DFT-r2SCAN run on rhombohedral Ti₂AlC [R3̄m] finished: largest atomic moment = 0.38 μB, magnetisation = 0.00 T, size of the spin polarisation at Fermi level = 0.00 %, lead of parallel spins over the best other order = -6 meV per magnetic atom
r²SCAN+rVV10 run on monoclinic Ba₃As [C2/m] finished: largest atomic moment = 0.06 μB, magnetisation = 0.05 T, size of the spin polarisation at Fermi level = 7 %
r²SCAN+U run on hexagonal CsCoMn₂O₆ [P6₃/mcm] (remark: the magnetic order is undecided) finished: largest atomic moment = 2.67 μB, magnetisation = 0.47 T, lead of parallel spins over the best other order = 0.0 meV per magnetic atom
r²SCAN+D4 run on trigonal TiTa₂ [P3̄m1] finished: largest atomic moment = 0.44 μB, magnetisation = 0.00 T, size of the spin polarisation at Fermi level = 0.00 %, lead of parallel spins over the best other order = -9 meV per magnetic atom
r²SCAN+U run on tetragonal Ba₂MnTaO₆ [I4/mmm] finished: largest atomic moment = 3.34 μB, magnetisation = 0.00 T, lead of parallel spins over the best other order = -9 meV per magnetic atom
r²SCAN+U run on orthorhombic BiMnAlO₅ [Pbam] finished: largest atomic moment = 2.58 μB, magnetisation = 0.00 T, lead of parallel spins over the best other order = -16 meV per magnetic atom
DFT-r2SCAN run on orthorhombic Fe₃Co₂Ga₃ [Cmmm] finished: largest atomic moment = 2.88 μB, magnetisation = 1.11 T, size of the spin polarisation at Fermi level = 35 %, lead of parallel spins over the best other order = 20 meV per magnetic atom
r²SCAN+U run on monoclinic K₄ZnMnV₄O₁₄ [C2/m] (remark: the magnetic order is undecided) finished: largest atomic moment = 4.19 μB, magnetisation = 0.14 T, lead of parallel spins over the best other order = 0.0 meV per magnetic atom